| Compound | Symmetry | Case | Functional | Result |
|---|---|---|---|---|
| Ir2GeSi | Pmn2_1 | - | DFT (r2SCAN) | magnetization M 0.00 μB/atom |
| V4Sc2AgKO14(010) slab | Pc | slab: large | the study of adsorption in HSE06 (starting from r²SCAN's structures) | E_ads of OH (HSE06) 1.45 eV |
| SnZrSe4 | Cmc2_1 | - | rev-vdW-DF2, with faces that a learned potential relaxed and DFT didn't | formation energy of a 5 nm nanoparticle from MLIP-relaxed slabs (no DFT relaxation) -0.750 eV/atom |
| Na3BO4 | P2_1/c | - | hybrid DFT (HSE06) | enthalpy of formation -1.70 eV/atom |